DFT results

Calculations on a Cd-on-Mg substitution in antifluorite Mg$_2$C (1 of 32 replaced) with PBEsol yield a substitution energy of 1.09 eV. Calculations on an Al-on-Ga substitution in Sc$_5$Ga$_2$Te (Fmmm, orthorhombic) (1 of 8 replaced) with LDA (remark: doubtful: it includes the strain energy of another functional's geometry) yield a substitution energy of 0.67 eV. Calculations on an Au-on-Sn substitution in D019 Ti$_3$Sn (P6$_3$/mmc, hexagonal) (1 of 6 replaced) with HSE06 yield a substitution energy of 0.47 eV. With HSE06, we obtain for an Y-on-La substitution in LaScGeO$_5$ (C2/c, monoclinic) (1 of 4 replaced) a substitution energy of 0.22 eV. Calculations on a Hf-on-La substitution in NaCaLaF$_6$ (P3, trigonal) (1 of 6 replaced) with SevenNet-0 (machine-learned potential) yield a substitution energy of 1.94 eV. With HSE06, we obtain for an Al-on-Ge substitution in Ti$_2$GeO$_6$ (C2/c, monoclinic) (1 of 4 replaced) (remark: doubtful: it includes the strain energy of another functional's geometry) a substitution energy of -0.24 eV. Calculations on a C-on-Ge substitution (site 8 of 8) in Sn$_3$Ge$_8$Si (Cm, monoclinic) (1 of 24 replaced) with HSE06 (remark: doubtful: it includes the strain energy of another functional's geometry) yield a substitution energy of 3.27 eV. With r2SCAN+SOC, we obtain for a Zn-on-Ga substitution in Ru$_2$GaB (P2$_1$/m, monoclinic) (1 of 8 replaced) (remark: doubtful: it includes the strain energy of another functional's geometry) a substitution energy of 0.40 eV. Calculations on a Ta-on-Hf substitution in Hf$_3$Ti$_3$GeSi$_2$ (P31m, trigonal) (1 of 9 replaced) with optB88-vdW (remark: doubtful: it includes the strain energy of another functional's geometry) yield a substitution energy of 0.41 eV. Calculations on an Er-on-Ba substitution in BaSi$_2$ (P4$_3$32, cubic) (1 of 8 replaced) with PBEsol (remark: doubtful) yield a substitution energy of 0.25 eV. With r2SCAN, we obtain for Ir substituting for Ti in karrooite (MgTi2O5) (Cmcm) (1 in 12) a substitution energy of 8.76 eV. With rev-vdW-DF2, we obtain for a Na-on-Mg substitution in Mg$_2$RuH$_4$ (Cmcm, orthorhombic) (1 of 16 replaced) (remark: doubtful: it includes the strain energy of another functional's geometry) a substitution energy of 1.42 eV. Calculations on Ba substituting for Rb (site 2 of 2) in CsRb4Br5 (Immm) (1 in 12) with PBEsol yield a substitution energy of 0.55 eV. With r2SCAN, we obtain for an Al-on-Zn substitution in ordered Mg$_{0.5}$Zn$_{0.5}$O (P3m1, trigonal) (1 of 9 replaced) a substitution energy of -2.37 eV. With HSE06, we obtain for In substituting for Mg in Sr4Mg3 (Cmmm) (1 in 12) (remark: doubtful) a substitution energy of -0.74 eV. Calculations on a Ga-on-Au substitution (8-fold site) in Sr$_3$Au$_9$Ag$_2$ (C2/m, monoclinic) (1 of 18 replaced) with WC (remark: doubtful: it includes the strain energy of another functional's geometry) yield a substitution energy of -0.41 eV. With r2SCAN+rVV10+SOC, we obtain for a Sn-on-Si substitution in Sc$_3$CuZn$_3$Si$_2$ (P31m, trigonal) (1 of 6 replaced) (remark: doubtful: it includes the strain energy of another functional's geometry) a substitution energy of 0.77 eV. Calculations on a Zn-on-Pb substitution in rocksalt PbSe (Fm$\bar{3}$m, cubic) (1 of 16 replaced) with r2SCAN yield a substitution energy of 0.47 eV. With rVV10, we obtain for a Ge-on-C substitution in Y$_2$CI$_2$ (R$\bar{3}$m, rhombohedral) (1 of 7 replaced) a substitution energy of -0.39 eV. With PBEsol, we obtain for a Co-on-Ni substitution in LaIr$_3$Ni$_2$ (P6/mmm, hexagonal) (1 of 12 replaced) a substitution energy of 0.42 eV. Calculations on an Ir-on-Nb substitution in L12 NbRu$_3$ (Pm$\bar{3}$m, cubic) (1 of 8 replaced) with PET-OMAD-S (machine-learned potential) yield a substitution energy of 0.73 eV. With mBEEF, we obtain for Mo substituting for Nb (6-fold site) in Nb3B2 (P4/mbm) (1 in 18) (remark: doubtful: it includes the strain energy of another functional's geometry) a substitution energy of 0.42 eV. Calculations on a Cu-on-W substitution (4-fold site) in La$_2$W$_3$O$_{12}$ (C2/c, monoclinic) (1 of 6 replaced) with BLYP (remark: doubtful: it includes the strain energy of another functional's geometry) yield a substitution energy of 12.29 eV. Calculations on Cd substituting for Ga in Ca3GaO (Pm-3m) (1 in 8) with r2SCAN-L (remark: doubtful: it includes the strain energy of another functional's geometry) yield a substitution energy of 0.75 eV.